Calculated properties

bare, unpassivated (-111) surface of the monoclinic polymorph of HfO2, C atom (in C9H17HfN2; bonded to 3 H and N; one of 4 alike) of the adsorbed product of the step HfCp(NMe2)3 → Hf(C5H5)(NMe2)2* + NMe2*, at a coverage of 0.76/nm²; r²SCAN on r²SCAN+rVV10 geometries (remark: the product may have lower forms); Bader effective charge of carbon in the ground state 0.32 e; Bader charge of C with the core hole (hole charge included) -0.80 e; Bader electrons gained by the adsorbate upon core-hole creation (overestimates the charge transfer) 0.16; spread of the C 1s initial-state shifts across like atoms (highest minus lowest) 0.31 eV
Ru(0001)-(1×1)-H with H in all fcc hollows, C atom (in C11H24HfN3, which has no bond to the surface; bonded to H, 2 C and Hf; one of 5 alike) of reacted HfCp(NMe2)3 (turned into C11H24HfN3 (with H from the slab, with no bond to the surface)), at a coverage of 0.99/nm²; r²SCAN on r²SCAN+rVV10 geometries (remark: other products may be lower; the hole is probably overscreened in this small cell; a charge-transfer final state, so the main line may lie higher); Bader charge of C with the core hole (hole charge included) -1.30 e; Bader electrons gained by the adsorbate upon core-hole creation (overestimates the charge transfer) 0.75
silanol-terminated SiO2 (α-cristobalite, (101) face) with 4.9 single ≡Si–OH sites per nm², C atom (in C7H12HfNO2; bonded to 3 H and N; one of 2 alike) of the adsorbed product of the step O-Hf(C5H5)(NMe2)2* + H2O2 → O-Hf(C5H5)(NMe2)(OOH)* + HNMe2 (earlier: HfCp(NMe2)3 binds at O-H and loses NMe2 as HNMe2), at a coverage of 0.61/nm²; r²SCAN on r²SCAN+rVV10 geometries (remark: the product may have lower forms); Bader effective charge of carbon in the ground state 0.29 e; Bader charge of C with the core hole (hole charge included) -0.77 e; Bader electrons gained by the adsorbate upon core-hole creation (overestimates the charge transfer) 0.10; spread of the C 1s initial-state shifts across like atoms (highest minus lowest) 0.20 eV
bare Ir(111), C atom (bonded to H and 2 C, and to 2 Ir of the surface; C-C 1.47 to 1.51 Å, C-surface Ir 2.21 to 2.54 Å) of intact adsorbed CoCp2, coverage 0.98 per nm²; r²SCAN on r²SCAN+rVV10 geometries (remark: partly dissociated, with a bond stretched by over 18%); Bader effective charge of carbon in the ground state -0.14 e; Bader charge of C with the core hole (hole charge included) -1.09 e; Bader electrons gained by the adsorbate upon core-hole creation (overestimates the charge transfer) 0.92
adsorbate-free Mo(110), C atom (bonded to 2 H and 2 C; one of 2 alike) of intact adsorbed BuSH, at a coverage of 0.89/nm²; r²SCAN on r²SCAN+rVV10 geometries (remark: at best metastable, as a reacted form is lower; the hole is probably overscreened in this small cell; a charge-transfer final state, so the main line may lie higher); Bader charge of C with the core hole (hole charge included) -1.06 e; Bader electrons gained by the adsorbate upon core-hole creation (overestimates the charge transfer) 0.42